With HSE, we obtain for Cs3TaSe3Te (space group Cmc21) a calculated energy band gap of 2.88 eV.
Calculations on MnGeSe4 (space group P2/m) (spins ferromagnetic) with HSE yield a calculated energy band gap of 0.00 eV.
With LDA, we obtain for AlB5N3Sb3 (space group Amm2, #38) a calculated energy band gap of 0.00 eV.
Calculations on YLu2NbO7 (space group Cmcm) (on the lattice of LaLu2NbO7) with HSE yield a calculated energy band gap of 4.24 eV.
Calculations on the Ru-Mo-Ni compound RuMo4Ni (space group P3m1, #156) (at 5 GPa) with vdW-DF-cx yield a calculated energy band gap of 0.00 eV.
Calculations on cadmium mercury sulfide (Cd3HgS4) (space group R3m, #160) ((11-20) biaxial strain, ε∥ = +3%, ε⊥ = 0) with r²SCAN yield a calculated energy band gap of 0.69 eV.
Calculations on Cd2Hg2Zn4SeS7 (space group Pm) with M06-SX yield a calculated energy band gap of 1.85 eV.
With v2-sregTM, we obtain for C8H6N2O2Te4 (space group P-1) a calculated energy band gap of 0.00 eV.
Calculations on the Ba-Ag-Al compound Ba2AgAl (space group R3m, #160) with HSE yield a calculated energy band gap of 0.00 eV.
Calculations on palladium cobalt nickel antimonide (Pd2CoNiSb8) (space group P-1, #2) with GGA-PBEsol yield a calculated energy band gap of 0.00 eV.
With r2SCAN+D3(BJ), we obtain for α-tetrathiafulvalene (C6H4S4) (space group P21/c, #14) a calculated energy band gap of 1.41 eV.
With HSE, we obtain for WO3 (space group Pbcn) (+1.2% uniaxial strain along [001]) a calculated energy band gap of 2.75 eV. Measurements on unstrained WO3 (P21/c) find a band gap of 2.68 eV (bulk).
Calculations on potassium silver chloride (KAgCl3) (space group R-3c, #167) (initial space group R3c) with GGA-PBEsol yield a calculated energy band gap of 0.00 eV.
Calculations on Ga5AlN3P3 (space group Cm) with optPBE-vdW (remark: doubtful: the gap is so narrow that the bands may be crossed or inverted) yield a calculated energy band gap of 0.14 eV.
With GW (G0W0@PBEsol), we obtain for GeHf2O8Si (space group P-4m2, #115) ((001) biaxial strain, ε = +1%) a calculated energy band gap of 4.89 eV.
With PBEsol+DMFT, we obtain for ruthenium gold oxide (RuAu2O5) (space group I4mm, #107) a calculated energy band gap of 0.00 eV.